Q: What does HSE06 give for Fe substituting for Cr in CrTi2MoN4 [P3m1] (1 in 4) (remark: doubtful: it includes the strain energy of another functional's geometry)?
A: The substitution energy is -1.70 eV.

Task: estimate the PET-OMat-S (machine-learned potential) result for substitutional Be on the Cd site in chalcopyrite CdGeAs2 (site fraction 1/8).
Answer: substitution energy 0.21 eV

Q: What does rVV10 give for substitutional Sn on the Sb site (3-fold site) in Sb2AsSe2 [C2/m] (site fraction 1/12)?
A: The substitution energy is 0.17 eV.

Q: What does r2SCAN+SOC give for substitutional Ta on the Hf site in Hf2Si [I4/mcm] (site fraction 1/16) (remark: doubtful: it includes the strain energy of another functional's geometry)?
A: The substitution energy is 0.24 eV.

Q: What does r2SCAN+D3(BJ) give for Al substituting for B (next to 2 N) in B5N2P2As [I-4m2] (1 in 25)?
A: The substitution energy is -0.27 eV.

Task: estimate the r2SCAN+rVV10 result for substitutional Ag on the Ca site in CaZnO2 [Pnma] (site fraction 1/8).
Answer: substitution energy 7.04 eV

Task: estimate the HSE06 result for substitutional Au on the Ni site in CaYNi4Si4 [Cmmm] (site fraction 1/12).
Answer: substitution energy 0.74 eV

Task: estimate the PBEsol result for Ir substituting for Nb in InNbO4 [P2/c] (1 in 4).
Answer: substitution energy 7.94 eV

Q: What does PBEsol give for substitutional Cl on the F site in LaSF [P-6m2] (site fraction 1/18)?
A: The substitution energy is 3.82 eV.

Task: estimate the r2SCAN+D3(BJ)-ATM result for N substituting for C in YScCS [P63mc] (1 in 8).
Answer: substitution energy -2.63 eV

Q: What does HSE06 give for Sb substituting for Ge (next to 3 Ge and 1 Sn) in Sn3Ge2 [Cm] (1 in 12) (remark: doubtful)?
A: The substitution energy is 0.27 eV.

Q: What does PBEsol give for substitutional Ir on the Co site in Ta2Co [I4/mcm] (site fraction 1/8)?
A: The substitution energy is -0.40 eV.

Task: estimate the optB88-vdW result for substitutional Ca on the Y site in Mg4LaY [F-43m] (site fraction 1/8) (remark: doubtful: it includes the strain energy of another functional's geometry).
Answer: substitution energy -0.28 eV

Task: estimate the r2SCAN result for substitutional As on the Te site (next to 3 Hf) in a sheet of Hf2TiSe2Te4 (site fraction 1/12).
Answer: substitution energy 0.96 eV

Q: What does BEEF-vdW give for O substituting for N in MgLa4N [P-1] (1 in 6) (remark: doubtful: it includes the strain energy of another functional's geometry)?
A: The substitution energy is -2.88 eV.

Q: What does r2SCAN give for substitutional Ru on the Mn site in a sheet of Mn2NiO8 (site fraction 1/6)?
A: The substitution energy is 2.09 eV.